Compound	Symmetry	Case	Theory	Result
ordered Hf₀.₅Zr₀.₅NbSi	I4mm	(100) slab, t_film = 5.7 Å	r2SCAN+SOC	density of electronic states g(E) within roughly 0.2 eV on either side of the Fermi level 0.954 states/eV per atom
RhCo	P4mm	-	GGA-PBEsol	density of electronic states g(E) within roughly 0.2 eV on either side of the Fermi level 1.419 states/eV per atom; spin polarization around the Fermi energy -6.97 %; Voigt–Reuss–Hill shear modulus 134.8 GPa; modulus of elasticity (Hill average) 341.4 GPa; c11 452.5 GPa; c12 105.7 GPa
In₂Al₂N₃P	P3m1	-	r2SCAN+SOC	density of electronic states g(E) within roughly 0.2 eV on either side of the Fermi level 0.133 states/eV per atom
MoPAs	C2/m	(110) surface, 8.9 Å film	HSE12	density of electronic states g(E) within roughly 0.2 eV on either side of the Fermi level 0.299 states/eV per atom
Hf₂CuGe	P2₁/m	-	GGA-PBEsol	density of electronic states g(E) within roughly 0.2 eV on either side of the Fermi level 0.782 states/eV per atom
Hf8C2N3	C2/m	(110) surface, 11.0 Å film	HISS	density of electronic states g(E) within roughly 0.2 eV on either side of the Fermi level 0.442 states/eV per atom
In5P2Sb3	-	(010) film, about 9 Å thick (on the ordered crystal's own axes)	BEEF-vdW	density of electronic states g(E) within roughly 0.2 eV on either side of the Fermi level 0.594 states/eV per atom
TiCoNiZn	I4̄m2	(100) slab, t_film = 3.8 Å	vdW-DF-C09	density of electronic states g(E) within roughly 0.2 eV on either side of the Fermi level 0.941 states/eV per atom
RuSnSe	-	(010) film, about 9 Å thick (on the ordered crystal's own axes)	HSE	density of electronic states g(E) within roughly 0.2 eV on either side of the Fermi level 0.396 states/eV per atom
YHfN2	R-3m	-	HSE	density of electronic states g(E) within roughly 0.2 eV on either side of the Fermi level 0.186 states/eV per atom; Fermi velocity averaged over the Fermi surface 10.29 10⁵ m/s
WCo₂Al	P4/mmm	(110) slab, t_film = 7.6 Å	HSE	density of electronic states g(E) within roughly 0.2 eV on either side of the Fermi level 0.497 states/eV per atom
BaCoNiP₂	I4̄m2	(100) slab, t_film = 7.6 Å	GGA-PBEsol	density of electronic states g(E) within roughly 0.2 eV on either side of the Fermi level 0.616 states/eV per atom